At the transition-state theory on r2SCAN+rVV10 level, the reaction [C4H9O3P]H* + HfCp(NMe2)3 → [C4H9O3P]Hf(C5H5)(NMe2)2* + HNMe2 (HfCp(NMe2)3 = (cyclopentadienyl)tris(dimethylamido)hafnium) at a full inhibitor layer of butylphosphonic acid (bound by BuPO3H2 + OH* → PC4H10O3* + H2O; 3.4 per nm²) on amorphous SiO2 with 4.1 OH/nm² (A = 1.45 nm², P = 10 Pa) (remark: not checked against measurements; from a constrained structure, not a true saddle; one patch of a glass that a learned potential made; the slab has a lower form; the top may be a constrained point on the way into the layer; with estimated vibrations) shows a log10 of the net rate per site in s⁻¹ at 150 °C, ignoring competing reactions of -2.9, a log10 of the net rate per site in s⁻¹ at 250 °C, ignoring competing reactions of -3.3 and a log10 of the net rate per site in s⁻¹ at 350 °C, ignoring competing reactions of -3.6.